compound; case; functional; remark; result
amorphous gallium-zinc oxide (5:1 Ga:Zn); O atom (bonded to 2 Ga and 1 Zn at 1.81 to 1.98 Å), melt-quench model no. 1, without defects; r2SCAN with semicore states; "such values missed their lab check; a learned potential made the glass"; ¹⁷O NMR quadrupolar coupling parameter C_Q 4.66 MHz
non-crystalline In–Ga–Zn oxide with [In]:[Ga]:[Zn] = 1:3:2; O atom (bonded to 2 Ga and 1 Zn at 1.83 to 2.02 Å) (the lower in coupling of 2 such), melt-quench model no. 5, without defects; r2SCAN with semicore states; "such values missed their lab check; a learned potential made the glass"; ¹⁷O NMR quadrupolar coupling parameter C_Q -4.71 MHz
non-crystalline In–Ga–Zn oxide with [In]:[Ga]:[Zn] = 4:2:3; O atom (bonded to 2 In and 2 Zn at 1.96 to 2.22 Å), melt-quench model no. 2, without defects; HSE06 on r2SCAN geometries; "such values missed their lab check; a learned potential made the glass"; ¹⁷O NMR quadrupolar coupling parameter C_Q -1.56 MHz
amorphous indium-zinc oxide (2:1 In:Zn); O atom (bonded to 3 In and 1 Zn at 1.94 to 2.24 Å), melt-quench model no. 2, without defects; r2SCAN with semicore states; "such values missed their lab check; a learned potential made the glass"; ¹⁷O NMR quadrupolar coupling parameter C_Q -1.69 MHz
InGaZnO4 (amorphous); "O atom (bonded to 2 In, 1 Ga and 1 Zn; 3.10 Å from the defect) at an O vacancy holding one H (charge +1; as H on metal; the missing O was bonded to 2 In and 1 Ga; nearest metals Ga at 1.9 Å, In at 2.1 Å, In at 2.7 Å, In at 3.5 Å and In at 3.6 Å)"; r2SCAN; "such values missed their lab check; a learned potential made the glass"; "¹⁷O NMR quadrupolar coupling parameter C_Q 2.14 MHz; asymmetry ηQ of the quadrupole coupling tensor 0.49"
non-crystalline In–Ga–Zn oxide with [In]:[Ga]:[Zn] = 3:1:1; O atom (bonded to 2 In and 2 Zn at 2.00 to 2.21 Å), melt-quench model no. 2, without defects; r2SCAN with semicore states; "such values missed their lab check; a learned potential made the glass; the sign means little, as η is near 1"; ¹⁷O NMR quadrupolar coupling parameter C_Q -2.13 MHz
amorphous Ga-Zn oxide (Ga:Zn = 2:1); "O atom (bonded to 3 Ga; 3.65 Å from the defect) at interstitial H (charge +1; as a hydroxyl; nearest metals Ga at 2.4 Å, Zn at 2.5 Å, Zn at 2.5 Å, Ga at 2.7 Å and Ga at 2.8 Å)"; r2SCAN; "such values missed their lab check; a learned potential made the glass"; "¹⁷O NMR quadrupolar coupling parameter C_Q 4.60 MHz; asymmetry ηQ of the quadrupole coupling tensor 0.60"
non-crystalline In–Ga–Zn oxide with [In]:[Ga]:[Zn] = 4:1:1; "O atom (bonded to 2 In and 2 Ga; 3.67 Å from the defect) at an O vacancy holding one H (charge +1; as H on metal; the missing O was bonded to 3 In and 1 Zn; nearest metals In at 2.0 Å, In at 2.2 Å, Zn at 2.3 Å, In at 2.4 Å and Zn at 3.2 Å)"; LAK on r2SCAN geometries; "such values missed their lab check; a learned potential made the glass"; ¹⁷O NMR quadrupolar coupling parameter C_Q 3.49 MHz